| compound | system | functional | remark | activation barrier from reactants adsorbed at infinite separation [eV] |
|---|---|---|---|---|
| the reaction NiCp(NO)* + H* → Ni(NO)* + CpH* on Ni/Si-terminated NiSi(111) precovered with 2.6 H per nm² | 1.16 nm² cell | optB88-vdW//rev-vdW-DF2 | the same calculation in rev-vdW-DF2 missed its lab check on clean surfaces' barriers; the layer rearranges into a higher form than its reference, and a lower one may exist; a lower path, on which other bonds change too, may exist; only an estimate, as no saddle converged; further bonds break past the saddle | 2.04 |
| *CHCHCHCHCH + *O → *CHCHCCHCH + *OH on Ir(100) | - | r²SCAN+rVV10//rev-vdW-DF2 | the same calculation in rev-vdW-DF2 missed its lab check; a lower path, on which other bonds change too, may exist | 1.35 |
| the reaction Mo((CH3)3CN)2Cl2* + B* → Mo((CH3)3CN)2Cl* + BCl* on Mo(110) precovered with 24.0 B per nm² | 1.75 nm² cell | r²SCAN+rVV10//rev-vdW-DF2 | the same calculation in rev-vdW-DF2 missed its lab check on clean surfaces' barriers; an adsorbed state may be short-lived; the barrier may be far too high, as the path may not begin at the reactant's lowest pose; the search may have missed a lower arrangement of the layer | 3.28 |